Calculated properties

| compound | space group | method | result |
|---|---|---|---|
| monoclinic ordered Cd<sub>0.625</sub>Hg<sub>0.375</sub>Te | No. 8 | DFT-PBE | average volume per atom 36.5 Å3/atom |
| NiAs-type IrSn | P63/mmc | DFT-PBE | density of states within about 0.2 eV of the Fermi energy 0.402 states/eV per atom; average Fermi velocity 7.626 10⁵ m/s |